BaMnO3 [P63mc]
functional: PBEsol
magnetization M: 0.60 μ_B/atom